DFT results

crystal, space group, functional, ΔHf [eV atom⁻¹]
ZrTaSi2, Pmmm, DFT (PBEsol), -0.43
orthorhombic indium gallium phosphide In2GaP3, "Imm2, No. 44", DFT (PBE), -0.28